{"compound": "Pd3Te2", "space_group": "Cmcm", "method": "DFT-r2SCAN", "remark": "without LO-TO splitting", "maximum zone-center phonon frequency (no LO-TO splitting) [cm-1]": 178}
{"compound": "SmCuSn", "space_group": "P6₃mc", "method": "r2SCAN+SOC", "remark": "The undoped crystal's own electrons and holes change the coefficient by 10 μV/K or more up to 10²⁰ per cm³ at 300 K, up to 10²⁰ at 600 K and up to 10²¹ at 900 K, and the second set's often at heavier doping and lower temperature too. Those values, of which some even have their sign reversed, hang on the overlap, and on giving electrons and holes the same relaxation time. r2SCAN can close a real gap. In the DFT code and without spin-orbit coupling, HSE06 gives these bands no gap", "undoped thermopower S at 300 K with relaxation time inversely proportional to the DOS [μV/K]": 27, "undoped thermopower S at 600 K with relaxation time inversely proportional to the DOS [μV/K]": 56, "undoped thermopower S at 900 K with relaxation time inversely proportional to the DOS [μV/K]": 49}
{"compound": "Ag3NSeO3", "space_group": "R3c", "system": "electrons", "method": "r2SCAN+SOC", "remark": "The undoped crystal's own electrons and holes change the coefficient by 10 μV/K or more up to 10¹⁸ per cm³ at 900 K, and the second set's often at heavier doping and lower temperature too. Those values hang on the gap, and on giving electrons and holes the same relaxation time. r2SCAN usually makes a gap too narrow. HSE06 gives these bands a gap of 1.84 eV", "maximum power factor per unit relaxation time (PF/τ) at 300 K [×10¹⁰ W/(m K² s)]": 2.9, "maximum power factor per unit relaxation time (PF/τ) at 600 K [×10¹⁰ W/(m K² s)]": 7.9, "maximum power factor per unit relaxation time (PF/τ) at 900 K [×10¹⁰ W/(m K² s)]": 14}
{"compound": "Hg3BeSe4", "space_group": "I-42m", "system": "electrons", "method": "HSE06+SOC", "thermopower S with 1e+18 carriers/cm³ at 600 K [μV/K]": -262, "thermopower S with 1e+19 carriers/cm³ at 600 K [μV/K]": -105}
{"compound": "PdTe₂", "space_group": "P3̄m1", "method": "PBEsol+SOC", "superconducting critical temperature Tc at μ* = 0.10 [K]": 1.7, "superconducting critical temperature Tc at μ* = 0.16 [K]": 0.55}
{"compound": "RhV₃O₉", "space_group": "C2/c", "system": "mobile electrons", "method": "HSE06+SOC", "maximum power factor per unit relaxation time (PF/τ) at 300 K [×10¹⁰ W/(m K² s)]": 7.9, "maximum power factor per unit relaxation time (PF/τ) at 600 K [×10¹⁰ W/(m K² s)]": 18, "maximum power factor per unit relaxation time (PF/τ) at 900 K [×10¹⁰ W/(m K² s)]": 24}
{"compound": "CsK2Ho(PO4)2", "space_group": "P-3m1", "system": "electrons", "method": "r2SCAN+SOC", "thermopower S with 1e+18 carriers/cm³ at 900 K [μV/K]": -560, "thermopower S with 1e+19 carriers/cm³ at 900 K [μV/K]": -364, "thermopower S with 1e+20 carriers/cm³ at 900 K [μV/K]": -187, "thermopower S with 1e+21 carriers/cm³ at 900 K [μV/K]": -74}
{"compound": "VSe₄", "space_group": "C2/c", "system": "at T = 600 K", "method": "r2SCAN+rVV10", "lattice thermal conductivity [W/m-K]": 1.6, "lattice thermal conductivity without isotope scattering [W/m-K]": 1.6, "phonon thermal conductivity for a grain size of 100 nm [W/m-K]": 1.3, "phonon thermal diffusivity Dph [mm²/s]": 0.96, "CV [MJ/(m³ K)]": 1.66, "heat-capacity-weighted mean anharmonic linewidth relative to frequency (%)": 4.8}
{"compound": "Rb2Cd2(SO4)3", "space_group": "P213", "method": "DFT-r2SCAN", "remark": "without LO-TO splitting", "maximum zone-center phonon frequency (no LO-TO splitting) [cm-1]": 1209}
{"compound": "αII-VO(PO₄)", "system": "mobile electrons", "method": "r2SCAN+SOC", "thermopower S with 1e+18 carriers/cm³ at 300 K [μV/K]": -703, "thermopower S with 1e+19 carriers/cm³ at 300 K [μV/K]": -504, "thermopower S with 1e+20 carriers/cm³ at 300 K [μV/K]": -308, "thermopower S with 1e+21 carriers/cm³ at 300 K [μV/K]": -130}
{"compound": "rutile MgF2", "space_group": "P42/mnm", "system": "holes", "method": "PBEsol on HSE06 bands", "remark": "At their thermal speed the carriers would travel less than 0.5 nm between collisions, so transport in bands, which the calculation assumes, doesn't hold", "conductivity effective mass m*a (300 K) [m0]": 3.1, "inertial (conductivity) effective mass parallel to c at 300 K [m0]": 3.6}
{"compound": "Te₂SO₄F₆", "space_group": "P2₁2₁2₁", "method": "DFT-r2SCAN", "refractive index for light polarized along the a axis": 1.576, "refractive index nb (E ∥ b)": 1.651, "index of refraction for c-polarized light": 1.671}
{"compound": "Sr₂Zn₂O₂TeS", "space_group": "P3m1", "method": "r2SCAN+SOC", "remark": "The undoped crystal's own electrons and holes change the coefficient by 10 μV/K or more up to 10¹⁸ per cm³ at 900 K, and the second set's often at heavier doping and lower temperature too. Those values hang on the gap, and on giving electrons and holes the same relaxation time. r2SCAN usually makes a gap too narrow. HSE06 gives these bands a gap of 1.30 eV", "Seebeck coefficient α at 600 K without doping [μV/K]": -83, "Seebeck coefficient α at 900 K without doping [μV/K]": -86}
{"compound": "Sr₂SiO₄", "space_group": "Fddd", "method": "DFT-r2SCAN", "largest phonon frequency in the Brillouin zone [cm-1]": 969, "highest LO phonon frequency at Γ [cm-1]": 969, "first moment of the normalized phonon density of states [cm-1]": 377, "first-moment Debye temperature [K]": 723, "largest phonon DOS gap [cm-1]": 255, "zero-point energy correction [meV atom⁻¹]": 70.1}
{"compound": "Ca₄(CN₂)N₂", "space_group": "Pnma", "system": "mobile electrons", "method": "r2SCAN+SOC", "maximum power factor per unit relaxation time (PF/τ) at 300 K [×10¹⁰ W/(m K² s)]": 3.1, "maximum power factor per unit relaxation time (PF/τ) at 600 K [×10¹⁰ W/(m K² s)]": 7.8, "maximum power factor per unit relaxation time (PF/τ) at 900 K [×10¹⁰ W/(m K² s)]": 13}
{"compound": "BaAl₂S₄", "space_group": "Cccm", "method": "r2SCAN+rVV10", "F_vib including zero-point energy at 50 K [meV atom⁻¹]": 46, "F_vib including zero-point energy at 100 K [meV atom⁻¹]": 43, "F_vib including zero-point energy at 200 K [meV atom⁻¹]": 28, "F_vib including zero-point energy at 298 K [meV atom⁻¹]": 3, "F_vib including zero-point energy at 600 K [meV atom⁻¹]": -111, "F_vib including zero-point energy at 1000 K [meV atom⁻¹]": -320}